Au<sub>Cd</sub> in sphalerite-type CdTe (charge state -1) was studied in DFT-r2SCAN, where its Bader charge of Te (mean over 3 atoms 2.7 Å from the defect's centre) equals -0.43 e, its Bader charge of Te (one atom 2.8 Å from the defect's centre) equals -0.43 e and its Bader charge of Cd (mean over 12 atoms 4.6 Å from the defect's centre) equals 0.59 e.